DFT results

HSE run on ferroelectric orthorhombic HfO2, Sr–Ti complex (SrHf–TiHf), most favourable atomic arrangement for each defect charge (remark: the pair may not be bound; the supercell may bias an open shell's anisotropy; not checked against measurements) finished: formation energy relative to the unstrained crystal at -1.5% hydrostatic volume strain, charge -3, Fermi energy at the valence band edge = 323 meV, formation energy relative to the unstrained crystal at +1.5% hydrostatic volume strain, charge -3, Fermi energy at the valence band edge = -312 meV, change in defect formation energy at -2% biaxial strain in the (001) plane for charge state -3, with the Fermi level at the VBM = 391 meV, change in defect formation energy at +2% biaxial strain in the (001) plane for charge state -3, with the Fermi level at the VBM = -493 meV, ΔE^f (q = -3, E_F = E_v, σ ∥ [100], ε = -1%) = 27 meV, ΔE^f (q = -3, E_F = E_v, σ ∥ [100], ε = +1%) = -34 meV